Simulation summary

1. reaction CH3OH* → CH3* + OH* on Ru(0001) precovered with 1.9 (EtCp) per nm², 1.59 nm² surface supercell: RPBE//rev-vdW-DF2 (remark: a structure isn't fully relaxed) E_TS − E_IS, with the adsorbed reactant as initial state 1.83 eV, reverse activation energy relative to the separately adsorbed products 1.90 eV, E_a,app (from the gas-phase reactant) 1.85 eV
2. bond scission of adsorbed C2H2 that gives CHC* and H* on molybdenum (110): r²SCAN+rVV10//rev-vdW-DF2 (remark: the same calculation in rev-vdW-DF2 missed its lab check) E_TS − E_IS, with the adsorbed reactant as initial state 1.12 eV, E_a,app (from the gas-phase reactant) -3.34 eV